Simulation summary

Q: What does r2SCAN+rVV10 give for spinel cadmium chromium selenide?
A: The shear modulus is 27 GPa and the Young's modulus is 73 GPa.